CaMg(TeO3)2 in P2_1/c, monoclinic | r²SCAN | bulk modulus B: 80 GPa
Y2Sc4SiS5 in C2/m, monoclinic, (10-1) surface | r²SCAN | vacuum work function: 2.8 eV
rhombohedral BaTiO3 | r2SCANh | electronic part of the relative permittivity (ε_el): 4.94 | lowest optical phonon frequency at Γ: 174 cm^-1 | max. Gamma-point phonon frequency (incl. LO/TO splitting): 723 cm^-1 [measured: BaTiO3 (P4mm): electronic permittivity = 5.8 (from n squared)]
CaBi2 intermetallic in Cmcm, orthorhombic | r²SCAN | photon-energy span of the hyperbolic band: 0.36 eV | CIE 1976 a,b chroma: 5 | CIELAB lightness: 81 | CIELAB red–green component: 5 | b*: 2 | minimum plasma energy over polarizations: 1.88 eV
K2NaTe2I in P6_3/mmc, hexagonal | r2SCAN+rVV10 | net magnetization: 0.0 μ_B/atom
α-PbO in P4/nmm, tetragonal | HSE06 | valence band complexity factor N_v*K* from HSE06: 2.8 | smallest principal hole effective mass (HSE06): 0.86 m_0 | largest principal hole effective mass (HSE06): 3.19 m_0 | smallest HSE06 direct gap between the top two valence bands near the band edge: 1.93 eV | assured HSE06 complexity factor for holes: 2.8 | assured HSE06 hole DOS effective mass: 3.31 m_0
yttrium molybdenum oxide Y2Mo3O12 in C2/c, monoclinic | r²SCAN | net magnetization: 0.0 μ_B/atom
Be5CO5 in Imm2, orthorhombic, (010) surface | r²SCAN | surface energy γ: 0.9 J m⁻²
cesium copper cadmium sulfide Cs4Cu2Cd5S8 in Pban, orthorhombic | r²SCAN | net magnetization: 0.0 μ_B/atom
indium sulfide In3S2 in C2/m, monoclinic, temperature: 900, bands: hse06, doping: 19 | Boltzmann transport at a constant relaxation time (r2SCAN's bands fitted to HSE06's, with spin-orbit coupling) | p-type Seebeck coefficient S (10¹⁹ cm⁻³, 900 K, CRTA): 430 μV/K | hole conductivity effective mass at 900 K and a carrier concentration of 10¹⁹ cm⁻³: 0.83 m_0 | p-type complexity factor N_v*K* at 900 K and p = 10¹⁹ cm⁻³: 1.2 | power factor S²σ at optimal hole doping at 900 K for a relaxation time of 10 fs: 26.4 μW/(cm K²) | p-type PF_max (best axis, 900 K, τ = 10 fs): 44.7 μW/(cm K²) | best-to-worst-axis S²σ ratio at 900 K, at the hole concentration that maximizes the best-axis S²σ: 2.9
Zr4Mo intermetallic in C2/m, monoclinic | r²SCAN | average volume per atom: 21 A^3/atom
Mg4Cd2SeS5 in P3m1, trigonal | r²SCAN | average volume per atom: 24 A^3/atom